Relaxed structures from a DFT study of interstitial H near the interface of GeO2 on Ge(001)

They can include metastable forms and reference structures, such as a clean host or a free molecule. Learned potentials proposed many of the starting structures, and made any amorphous part.

A periodic cell (Ge124H7O63, charge +1), relaxed in r2SCAN:
194
Lattice="11.3532 0 0 0 11.3532 0 0.4811 -0.3806 28.5721" pbc="T T T"
H 4.266 9.308 0.009
O 5.435 4.769 0.421
O 5.742 0.636 0.643
O 8.625 8.426 0.686
O 3.179 2.885 0.756
H 11.101 5.431 0.932
Ge 7.358 7.339 1.309
Ge 2.01 7.46 1.307
Ge 9.841 9.605 1.284
Ge 7.179 1.408 1.373
Ge 1.978 1.705 1.374
Ge 3.798 9.223 1.448
Ge 10.176 4.377 1.527
Ge 4.308 4.008 1.57
Ge 8.622 11.244 2.648
Ge 0.191 2.769 2.734
Ge 2.952 5.656 2.725
Ge 0.167 8.425 2.65
Ge 3.001 11.221 2.673
Ge 8.556 5.653 2.761
Ge 5.695 8.421 2.762
Ge 5.862 2.76 2.918
Ge 10.072 1.309 4.087
Ge 10.079 7.043 4.127
Ge 1.497 9.906 4.134
Ge 7.179 9.876 4.124
Ge 4.434 1.226 4.188
Ge 1.547 4.223 4.169
Ge 4.409 6.947 4.225
Ge 7.229 4.233 4.258
Ge 2.989 2.737 5.534
Ge 2.956 8.447 5.542
Ge 8.641 8.463 5.529
Ge 0.094 -0.075 5.584
Ge 8.695 2.756 5.559
Ge 0.116 5.606 5.59
Ge 5.833 11.238 5.648
Ge 5.796 5.582 5.686
Ge 1.547 1.345 6.97
Ge 7.266 1.34 7.007
Ge 4.377 4.125 7.039
Ge 10.087 4.163 7.013
Ge 1.553 7.021 6.995
Ge 7.252 7.045 6.999
Ge 4.385 9.817 7.017
Ge 10.039 9.852 7.011
Ge 2.964 -0.084 8.388
Ge 0.157 2.747 8.429
Ge 5.828 2.726 8.437
Ge 2.961 5.581 8.433
Ge 8.652 5.598 8.397
Ge 5.821 8.42 8.441
Ge 11.477 8.422 8.415
Ge 8.651 -0.081 8.454
Ge 4.381 1.308 9.834
Ge 7.247 4.183 9.822
Ge 10.06 6.991 9.845
Ge 1.569 9.837 9.814
Ge 10.101 1.325 9.862
Ge 1.559 4.151 9.876
Ge 4.413 6.987 9.856
Ge 7.222 9.846 9.877
Ge 8.681 2.789 11.235
Ge 2.998 8.438 11.248
Ge 5.759 -0.109 11.274
Ge 11.53 -0.122 11.256
Ge 3.002 2.726 11.289
Ge 5.819 5.549 11.274
Ge 11.475 5.572 11.269
Ge 8.649 8.406 11.282
Ge 7.186 1.393 12.573
Ge 1.574 7.003 12.63
Ge 1.61 1.256 12.703
Ge 4.408 4.15 12.733
Ge 10.086 4.158 12.731
Ge 7.214 6.973 12.703
Ge 10.118 9.816 12.675
Ge 4.367 9.834 12.76
Ge 8.614 -0.034 13.887
Ge 5.834 2.715 14.146
Ge 11.555 2.68 14.075
Ge 2.949 5.595 14.084
Ge 8.655 5.598 14.143
Ge 5.768 8.364 14.141
Ge 11.575 8.384 14.116
Ge 2.976 -0.119 14.269
Ge 7.306 9.853 15.31
Ge 10.059 1.239 15.375
Ge 1.618 4.101 15.495
Ge 10.167 6.956 15.54
Ge 7.251 4.154 15.563
Ge 4.263 7.006 15.618
Ge 4.503 1.256 15.663
Ge 1.555 9.76 15.729
Ge 9.158 8.927 16.568
Ge 10.884 10.746 16.722
Ge 8.949 2.88 16.788
Ge 3.319 3.022 16.949
Ge 11.343 5.264 16.875
Ge 5.625 5.436 16.88
Ge 6.024 11.118 16.903
O 10.088 4.103 17.336
Ge 2.965 8.391 17.3
O 4.478 4.242 17.552
H 6.915 0.621 17.803
H 0.588 5.659 18.206
O 6.388 6.419 18.161
O 8.418 8.784 18.189
O 8.486 2.151 18.345
O 10.819 0.116 18.358
O 2.51 2.447 18.425
Ge 4.742 9.688 18.414
O 2.119 7.428 18.615
O 4.009 11.03 19.314
O 10.707 7.465 19.384
O 6.783 3.908 19.593
Ge 6.379 7.173 19.739
Ge 9.21 8.357 19.682
O 5.551 8.713 19.675
Ge 8.284 3.011 19.84
Ge 0.985 7.982 19.837
O 1.125 9.724 19.779
Ge 11.069 10.761 19.923
Ge 2.63 2.881 20.111
O 9.675 3.99 20.221
O 3.888 4.061 20.348
O 7.982 7.399 20.454
O 9.71 9.813 20.531
O 1.173 3.713 20.582
Ge 5.538 4.388 20.747
O 5.614 6.122 20.928
Ge 4.019 0.158 20.974
O 11.45 0.727 20.968
O 2.855 1.448 21.091
O 8.067 1.885 21.164
Ge 10.981 3.849 21.366
O 5.621 0.665 21.452
O 1.29 7.525 21.507
O 3.628 10.135 21.979
Ge 6.619 1.908 22.144
O 5.944 3.526 22.226
O 10.922 5.355 22.224
O 10.662 2.706 22.647
Ge 11.201 1.051 22.662
Ge 0.513 6.667 22.82
O 5.89 8.436 22.965
O 10.024 -0.065 23.254
Ge 4.505 9.476 23.325
O 3.4 2.799 23.498
O 1.255 0.935 23.708
O 7.046 1.519 23.782
O 10.585 7.483 23.758
H 3.908 3.535 23.862
O 1.8 6.197 23.918
O 7.805 6.39 23.91
O 4.754 6.095 24.062
Ge 6.213 7.118 24.089
O 3.312 8.58 24.233
O 5.053 10.801 24.332
Ge 2.129 2.204 24.528
Ge 3.254 6.881 24.625
Ge 6.605 0.124 24.718
Ge 9.356 6.718 24.743
O 7.924 10.319 24.724
Ge 9.544 -0.32 24.921
O 1.064 3.562 24.85
O 9.968 5.175 25.388
O 10.536 9.756 25.55
O 6.082 7.796 25.72
H 9.541 0.937 25.763
O 2.885 1.534 25.955
Ge 11.354 4.243 26.024
O 8.901 7.635 26.185
O 6.495 0.748 26.355
O 3.158 6.617 26.357
O 1.782 10.202 26.416
H 8.712 4.618 26.622
O 10.523 2.893 26.805
O 0.538 7.734 26.878
Ge 7.35 8.034 26.888
Ge 11.619 9.459 26.86
Ge 2.718 0.176 27.028
O 0.926 5.081 27.245
O 8.261 4.294 27.438
Ge 6.312 4.973 27.365
O 4.255 10.798 27.437
Ge 1.777 6.626 27.473
Ge 5.982 -0.347 27.606
O 7.05 9.578 27.625
Ge 9.471 3.109 28.212
O 7.066 6.752 28.162
O 1.814 0.707 28.427
O 10.947 10 28.386
O 8.521 1.671 28.505

A periodic cell (Ge124H7O63, net moment 1 μB), relaxed in r2SCAN:
194
Lattice="11.3532 0 0 0 11.3532 0 0.4811 -0.3806 28.5721" pbc="T T T"
O 5.139 4.726 0.107
H 4.375 9.32 0.096
O 5.762 0.566 0.567
O 3.186 2.84 0.803
O 8.618 8.223 0.785
H 11.144 5.403 0.958
Ge 2.042 7.439 1.246
Ge 7.175 1.35 1.329
Ge 9.81 9.469 1.32
Ge 2.012 1.656 1.462
Ge 4.302 4.018 1.534
Ge 3.862 9.172 1.516
Ge 10.236 4.357 1.6
Ge 7.502 7.164 1.724
Ge 8.632 11.193 2.64
Ge 2.962 5.654 2.736
Ge 0.23 8.383 2.665
Ge 3.092 11.192 2.716
Ge 0.236 2.734 2.798
Ge 5.912 2.772 2.869
Ge 5.751 8.399 2.874
Ge 8.754 5.587 3.05
Ge 10.087 1.258 4.105
Ge 1.548 9.886 4.15
Ge 4.491 1.254 4.203
Ge 1.602 4.207 4.213
Ge 7.226 9.873 4.191
Ge 7.269 4.155 4.339
Ge 4.426 6.911 4.275
Ge 10.242 7.052 4.28
Ge 3.046 2.732 5.567
Ge 8.736 2.689 5.616
Ge 2.987 8.427 5.578
Ge 8.703 8.463 5.586
Ge 0.139 11.255 5.6
Ge 0.233 5.588 5.696
Ge 5.836 5.554 5.725
Ge 5.881 11.258 5.68
Ge 1.585 1.335 6.989
Ge 10.131 4.142 7.043
Ge 7.293 7.031 7.028
Ge 4.424 9.819 7.028
Ge 7.31 1.315 7.078
Ge 4.419 4.112 7.091
Ge 1.634 7.016 7.085
Ge 10.094 9.85 7.061
Ge 2.999 -0.09 8.405
Ge 8.696 5.588 8.42
Ge 8.704 -0.094 8.508
Ge 0.203 2.736 8.457
Ge 5.873 2.722 8.479
Ge 3.035 5.58 8.498
Ge 0.175 8.42 8.461
Ge 5.859 8.419 8.457
Ge 1.613 9.842 9.848
Ge 4.414 1.303 9.855
Ge 10.146 1.328 9.9
Ge 1.599 4.151 9.904
Ge 7.288 4.187 9.852
Ge 4.468 6.998 9.903
Ge 10.1 6.986 9.87
Ge 7.257 9.838 9.905
Ge 0.218 -0.12 11.287
Ge 5.794 -0.107 11.294
Ge 3.037 2.724 11.309
Ge 8.724 2.801 11.26
Ge 5.87 5.556 11.306
Ge 11.515 5.576 11.294
Ge 8.682 8.399 11.302
Ge 3.041 8.452 11.279
Ge 7.216 1.408 12.583
Ge 1.605 7.019 12.65
Ge 1.645 1.264 12.729
Ge 4.44 4.158 12.744
Ge 7.255 6.98 12.734
Ge 10.144 9.815 12.688
Ge 10.12 4.171 12.757
Ge 4.4 9.847 12.788
Ge 8.639 -0.026 13.886
Ge 11.587 2.693 14.088
Ge 2.981 5.609 14.088
Ge 0.24 8.389 14.135
Ge 5.863 2.73 14.157
Ge 8.697 5.614 14.171
Ge 5.802 8.377 14.154
Ge 3.011 -0.102 14.289
Ge 7.329 9.873 15.316
Ge 10.078 1.251 15.369
Ge 1.641 4.128 15.496
Ge 7.271 4.179 15.572
Ge 4.291 7.023 15.619
Ge 10.195 6.969 15.583
Ge 4.535 1.276 15.677
Ge 1.566 9.781 15.727
Ge 9.176 8.954 16.575
Ge 10.9 10.772 16.724
Ge 8.956 2.884 16.775
Ge 3.343 3.054 16.93
Ge 11.365 5.259 16.904
Ge 5.649 5.464 16.895
Ge 6.037 11.126 16.912
O 10.119 4.077 17.334
Ge 2.954 8.39 17.27
O 4.494 4.271 17.552
H 6.916 0.6 17.847
O 6.392 6.433 18.199
O 8.395 8.843 18.183
O 8.454 2.153 18.321
H 0.598 5.6 18.254
O 10.819 0.163 18.355
O 2.503 2.503 18.4
Ge 4.695 9.718 18.382
O 2.096 7.398 18.557
O 3.935 11.083 19.235
O 10.657 7.471 19.319
O 6.707 3.889 19.552
Ge 9.19 8.398 19.667
O 5.489 8.743 19.652
O 1.115 9.698 19.66
Ge 8.22 3.013 19.809
Ge 6.352 7.228 19.758
Ge 0.947 7.962 19.762
Ge 11.096 10.765 19.895
Ge 2.595 2.986 20.071
O 9.598 4.011 20.186
O 3.815 4.21 20.316
O 1.101 3.767 20.509
O 7.953 7.48 20.468
O 9.737 9.832 20.521
Ge 5.489 4.412 20.718
Ge 3.948 0.226 20.894
O 11.556 0.681 20.964
O 5.66 6.136 20.962
O 2.88 1.586 21.073
O 8.013 1.892 21.135
Ge 10.917 3.855 21.316
O 5.582 0.655 21.351
O 1.215 7.517 21.438
O 3.45 10.235 21.884
Ge 6.549 1.897 22.093
O 5.856 3.507 22.174
O 10.83 5.348 22.19
O 5.659 8.439 22.549
Ge 11.225 1.042 22.636
O 10.612 2.671 22.556
Ge 0.418 6.678 22.755
O 10.058 -0.088 23.218
Ge 4.377 9.501 23.16
O 3.357 2.87 23.6
O 1.272 0.963 23.683
O 6.96 1.516 23.732
O 7.68 6.428 23.661
Ge 6.083 7.176 23.711
O 10.468 7.501 23.653
O 1.702 6.199 23.84
O 4.66 6.121 23.889
H 3.881 3.569 24.009
O 3.189 8.596 24.068
O 4.973 10.818 24.153
Ge 3.175 6.903 24.504
Ge 6.518 0.091 24.631
Ge 2.055 2.247 24.572
Ge 9.196 6.723 24.583
O 7.873 10.335 24.591
O 0.876 3.535 24.774
Ge 9.478 -0.302 24.86
O 5.969 8.205 25.144
O 9.794 5.195 25.286
O 10.389 9.764 25.579
H 9.447 0.976 25.67
Ge 11.192 4.286 25.932
O 8.681 7.625 26.008
O 2.726 1.603 26.05
O 3.083 6.621 26.223
O 6.392 0.675 26.278
O 1.633 10.287 26.404
Ge 7.041 8.033 26.49
H 8.538 4.775 26.744
O 0.488 7.735 26.745
O 10.352 2.96 26.757
Ge 11.521 9.442 26.841
Ge 2.608 0.201 27.079
O 0.79 5.097 27.141
O 6.389 6.58 27.235
Ge 1.716 6.612 27.369
O 4.147 10.791 27.43
O 6.861 9.459 27.473
Ge 5.886 10.946 27.545
O 8.223 4.436 27.614
Ge 9.482 3.134 28.27
O 10.868 9.878 28.409
O 1.77 0.675 28.535
O 8.495 1.713 28.492
Ge 6.911 5.511 28.507

A periodic cell (Ge124H7O63, charge -1), relaxed in r2SCAN:
194
Lattice="11.3532 0 0 0 11.3532 0 0.4811 -0.3806 28.5721" pbc="T T T"
O 1.317 0.988 0.015
O 5.132 4.694 0.105
H 4.388 9.304 0.105
O 5.751 0.606 0.571
O 3.19 2.806 0.845
O 8.555 8.269 0.827
Ge 10.335 4.401 1.131
Ge 7.181 1.439 1.285
Ge 2.032 7.441 1.33
Ge 9.758 9.499 1.331
Ge 1.965 1.677 1.517
Ge 4.303 4.014 1.533
H 0.077 5.512 1.487
Ge 3.889 9.173 1.528
Ge 7.509 7.105 1.751
Ge 8.626 11.265 2.626
Ge 0.161 2.87 2.707
Ge 0.195 8.41 2.686
Ge 3.077 11.191 2.735
Ge 2.973 5.642 2.762
Ge 5.924 2.801 2.88
Ge 8.906 5.482 2.883
Ge 5.773 8.369 2.897
Ge 10.136 1.317 4.063
Ge 4.514 1.256 4.197
Ge 1.587 4.179 4.2
Ge 10.203 7.01 4.239
Ge 1.546 9.887 4.168
Ge 7.228 9.906 4.169
Ge 7.339 4.216 4.274
Ge 4.427 6.914 4.297
Ge 3.07 2.749 5.559
Ge 8.744 2.709 5.583
Ge 2.983 8.425 5.596
Ge 8.72 8.478 5.552
Ge 0.132 11.277 5.588
Ge 5.867 5.547 5.704
Ge 0.24 5.598 5.667
Ge 5.897 11.271 5.684
Ge 1.601 1.348 6.97
Ge 10.14 4.153 7.022
Ge 7.306 7.05 7.001
Ge 4.433 9.829 7.026
Ge 10.1 9.858 7.049
Ge 7.334 1.335 7.065
Ge 4.453 4.113 7.084
Ge 1.63 7.007 7.085
Ge 3.006 -0.08 8.401
Ge 0.211 2.746 8.443
Ge 8.706 5.599 8.403
Ge 5.873 8.425 8.449
Ge 8.715 -0.084 8.501
Ge 5.897 2.725 8.482
Ge 3.048 5.574 8.489
Ge 0.175 8.422 8.457
Ge 7.307 4.195 9.85
Ge 1.62 9.845 9.841
Ge 4.427 1.308 9.852
Ge 10.16 1.335 9.893
Ge 1.61 4.151 9.899
Ge 4.48 6.998 9.893
Ge 10.103 6.989 9.868
Ge 7.27 9.844 9.899
Ge 0.228 -0.115 11.285
Ge 5.802 -0.107 11.293
Ge 3.047 2.725 11.31
Ge 8.74 2.806 11.259
Ge 5.882 5.56 11.306
Ge 11.522 5.575 11.291
Ge 3.048 8.449 11.272
Ge 8.689 8.403 11.304
Ge 7.23 1.408 12.579
Ge 1.614 7.019 12.649
Ge 1.656 1.265 12.73
Ge 4.451 4.16 12.744
Ge 7.263 6.982 12.738
Ge 10.156 9.819 12.688
Ge 10.134 4.172 12.762
Ge 4.41 9.844 12.785
Ge 8.651 -0.025 13.892
Ge 0.245 2.691 14.097
Ge 2.99 5.608 14.094
Ge 0.251 8.394 14.14
Ge 5.877 2.728 14.156
Ge 8.705 5.614 14.175
Ge 5.807 8.375 14.163
Ge 3.018 -0.11 14.292
Ge 7.343 9.87 15.322
Ge 10.09 1.25 15.38
Ge 1.653 4.124 15.507
Ge 7.284 4.175 15.578
Ge 4.294 7.02 15.634
Ge 10.204 6.971 15.585
Ge 4.547 1.271 15.672
Ge 1.575 9.781 15.745
Ge 9.188 8.953 16.59
Ge 10.909 10.774 16.748
Ge 8.971 2.884 16.788
Ge 3.357 3.041 16.937
Ge 11.377 5.265 16.909
Ge 5.659 5.457 16.9
Ge 6.048 11.123 16.916
O 10.13 4.084 17.343
Ge 2.961 8.39 17.297
O 4.509 4.259 17.559
H 6.925 0.604 17.847
O 6.414 6.422 18.2
O 8.409 8.835 18.198
O 8.478 2.142 18.331
H 0.609 5.628 18.254
O 10.819 0.171 18.375
O 2.535 2.468 18.405
Ge 4.719 9.707 18.392
O 2.112 7.432 18.615
O 10.686 7.503 19.347
O 3.961 11.066 19.25
O 6.74 3.869 19.567
Ge 9.204 8.402 19.689
O 5.514 8.728 19.659
O 1.116 9.743 19.706
Ge 8.25 2.989 19.83
Ge 6.371 7.207 19.766
Ge 0.966 8.005 19.823
Ge 11.085 10.796 19.931
Ge 2.614 2.944 20.081
O 9.63 3.979 20.198
O 3.847 4.152 20.329
O 1.123 3.738 20.493
O 7.97 7.465 20.475
O 9.723 9.851 20.537
Ge 5.516 4.384 20.73
Ge 3.966 0.197 20.914
O 5.659 6.111 20.95
O 11.509 0.731 20.995
O 2.87 1.538 21.082
O 8.04 1.871 21.157
O 5.597 0.662 21.341
Ge 10.956 3.876 21.329
O 1.227 7.593 21.503
O 3.477 10.192 21.886
Ge 6.573 1.877 22.117
O 10.876 5.423 22.084
O 5.894 3.494 22.194
O 10.678 2.737 22.619
O 5.653 8.38 22.596
Ge 11.235 1.085 22.685
Ge 0.393 6.73 22.797
O 10.053 -0.042 23.243
Ge 4.384 9.465 23.183
O 3.386 2.822 23.644
O 10.397 7.556 23.604
O 1.268 0.98 23.743
O 6.985 1.477 23.749
O 7.668 6.401 23.726
Ge 6.08 7.157 23.805
O 1.668 6.247 23.895
H 3.868 3.576 24.004
O 4.636 6.121 23.981
O 3.192 8.605 24.125
O 5.001 10.807 24.119
Ge 6.544 0.04 24.641
Ge 2.08 2.246 24.649
Ge 9.203 6.727 24.624
Ge 3.148 6.915 24.581
O 7.907 10.296 24.592
O 0.997 3.58 24.926
Ge 9.519 10.981 24.882
O 10.013 5.244 25.085
O 5.993 8.219 25.207
O 10.463 9.687 25.537
H 9.519 0.862 25.755
Ge 11.19 4.309 26.008
O 2.781 1.542 26.085
H 7.691 2.597 26.063
O 8.684 7.606 26.057
O 6.388 0.626 26.279
O 3.06 6.652 26.303
O 1.638 10.255 26.45
Ge 7.048 8.003 26.577
O 10.283 2.985 26.697
O 0.479 7.723 26.902
Ge 11.517 9.431 26.892
Ge 2.629 0.157 27.129
Ge 8.585 2.988 27.208
O 0.802 5.095 27.243
O 6.3 6.658 27.383
O 4.167 10.719 27.421
Ge 1.719 6.6 27.477
O 6.925 9.48 27.501
Ge 5.896 10.916 27.577
O 8.264 4.633 27.71
O 10.78 9.916 28.4
O 8.546 1.804 28.521
Ge 6.946 5.473 28.526

A periodic cell (Ge124H7O63, charge -1), relaxed in r2SCAN:
194
Lattice="11.3532 0 0 0 11.3532 0 0.4811 -0.3806 28.5721" pbc="T T T"
O 8.188 1.823 0.005
H 4.334 9.288 0.076
O 4.829 5.04 0.208
O 5.763 0.459 0.589
O 3.156 2.803 0.832
O 8.575 8.216 0.772
H 11.12 5.312 0.88
Ge 7.178 1.254 1.332
Ge 2.06 7.399 1.27
Ge 9.774 9.443 1.295
Ge 1.964 1.625 1.449
Ge 4.234 4.035 1.538
Ge 10.139 4.297 1.471
Ge 3.862 9.146 1.506
Ge 7.456 7.079 1.61
Ge 0.216 8.366 2.635
Ge 0.16 2.734 2.742
Ge 8.599 11.126 2.675
Ge 3.056 11.161 2.718
Ge 5.916 2.77 2.789
Ge 2.91 5.615 2.793
Ge 5.745 8.314 2.844
Ge 8.759 5.575 2.987
Ge 10.068 1.234 4.083
Ge 1.521 9.855 4.147
Ge 4.495 1.249 4.15
Ge 1.521 4.167 4.21
Ge 10.22 7.026 4.248
Ge 7.187 9.804 4.188
Ge 7.27 4.147 4.283
Ge 4.402 6.881 4.28
Ge 3.019 2.706 5.533
Ge 8.707 2.669 5.59
Ge 2.967 8.403 5.578
Ge 8.686 8.42 5.579
Ge 0.114 11.233 5.59
Ge 5.828 5.516 5.702
Ge 0.185 5.565 5.692
Ge 5.857 11.236 5.651
Ge 1.574 1.31 6.969
Ge 10.094 4.116 7.035
Ge 7.279 6.994 7.017
Ge 4.403 9.807 7.016
Ge 10.072 9.823 7.047
Ge 7.29 1.289 7.054
Ge 4.402 4.082 7.062
Ge 1.609 6.984 7.071
Ge 2.982 -0.109 8.402
Ge 0.187 2.716 8.438
Ge 8.673 5.558 8.424
Ge 5.848 8.401 8.438
Ge 5.852 2.692 8.463
Ge 3.018 5.547 8.48
Ge 0.154 8.393 8.453
Ge 8.685 11.237 8.494
Ge 7.266 4.156 9.848
Ge 1.596 9.818 9.839
Ge 4.398 1.283 9.853
Ge 10.136 1.305 9.883
Ge 1.585 4.127 9.894
Ge 4.456 6.974 9.881
Ge 10.081 6.962 9.867
Ge 7.245 9.815 9.895
Ge 0.206 -0.138 11.28
Ge 5.784 -0.128 11.288
Ge 3.023 2.707 11.309
Ge 8.716 2.775 11.251
Ge 5.857 5.539 11.298
Ge 11.505 5.556 11.289
Ge 3.029 8.424 11.266
Ge 8.672 8.383 11.3
Ge 7.218 1.381 12.577
Ge 1.598 7 12.649
Ge 1.632 1.246 12.727
Ge 4.431 4.146 12.74
Ge 7.245 6.962 12.729
Ge 10.14 9.8 12.687
Ge 10.114 4.15 12.75
Ge 4.393 9.822 12.776
Ge 8.639 -0.047 13.895
Ge 5.871 2.72 14.14
Ge 11.577 2.675 14.097
Ge 2.979 5.597 14.096
Ge 0.243 8.385 14.138
Ge 8.695 5.601 14.164
Ge 5.796 8.36 14.156
Ge 3.001 -0.128 14.281
Ge 7.335 9.847 15.325
Ge 10.068 1.236 15.387
Ge 1.643 4.108 15.5
Ge 4.546 1.257 15.639
Ge 7.273 4.17 15.567
Ge 4.283 7.021 15.63
Ge 10.195 6.96 15.576
Ge 1.564 9.774 15.75
Ge 9.188 8.942 16.597
Ge 8.95 2.878 16.789
Ge 10.901 10.773 16.763
Ge 3.368 3.022 16.905
Ge 11.372 5.257 16.899
Ge 5.657 5.465 16.89
Ge 6.042 11.121 16.898
O 10.129 4.07 17.312
Ge 2.961 8.395 17.305
O 4.508 4.253 17.515
H 6.93 0.62 17.803
H 0.599 5.63 18.241
O 6.399 6.446 18.181
O 8.43 8.82 18.205
O 8.443 2.174 18.337
O 10.8 0.175 18.382
O 2.611 2.41 18.378
Ge 4.714 9.733 18.396
O 2.124 7.41 18.597
O 3.981 -0.243 19.238
O 10.708 7.486 19.346
O 6.699 3.908 19.554
O 5.535 8.755 19.636
O 1.122 9.729 19.602
Ge 9.232 8.389 19.7
Ge 8.224 3.055 19.827
Ge 6.377 7.225 19.756
Ge 0.989 7.998 19.821
Ge 11.115 10.788 19.934
Ge 2.62 2.974 20.034
O 9.592 4.073 20.157
O 1.058 3.674 20.292
O 3.806 4.237 20.271
O 7.978 7.459 20.463
O 9.754 9.838 20.539
Ge 5.473 4.419 20.722
Ge 4.003 0.264 20.902
O 5.645 6.147 20.941
O 11.608 0.674 21.013
O 2.947 1.631 21.091
O 8.042 1.95 21.162
Ge 10.962 3.908 21.241
O 5.644 0.69 21.326
O 1.286 7.662 21.504
O 11.029 5.479 21.919
O 3.502 10.271 21.871
Ge 6.579 1.927 22.125
O 5.828 3.514 22.176
O 10.657 2.75 22.489
O 5.673 8.455 22.527
Ge 11.272 1.129 22.678
Ge 0.434 6.763 22.782
Ge 4.431 9.547 23.154
O 10.095 0.005 23.261
O 10.39 7.588 23.483
O 7.657 6.431 23.584
O 1.306 1.092 23.72
Ge 6.087 7.191 23.7
O 7.006 1.547 23.755
O 3.206 3.1 23.765
O 4.625 6.186 23.893
O 1.686 6.331 23.93
O 3.215 8.699 24.063
O 5.07 10.859 24.118
H 3.704 3.809 24.185
Ge 9.212 6.686 24.483
Ge 3.185 7.021 24.546
Ge 6.61 0.102 24.649
O 7.967 10.354 24.613
Ge 1.922 2.406 24.736
O 10.05 5.207 24.792
Ge 9.587 -0.318 24.913
O 0.638 3.512 24.999
O 6.013 8.225 25.13
O 10.513 9.696 25.537
H 9.596 0.91 25.801
O 8.729 7.607 25.921
O 2.732 1.568 26.068
Ge 11.015 4.476 26.204
O 6.458 0.636 26.311
O 3.195 6.922 26.29
Ge 7.099 7.963 26.46
O 1.696 10.175 26.466
O 10.273 2.9 26.802
Ge 11.553 9.376 26.882
O 1.292 4.97 27.023
O 0.504 7.662 26.989
Ge 2.63 0.159 27.064
H 10.245 5.368 27.238
O 6.457 6.5 27.166
Ge 1.848 6.565 27.393
O 4.183 10.769 27.423
O 6.876 9.374 27.48
Ge 5.924 10.874 27.537
O 7.817 3.999 27.82
Ge 9.273 3.071 28.211
Ge 6.897 5.364 28.425
O 10.805 9.88 28.396
O 1.779 0.578 28.542
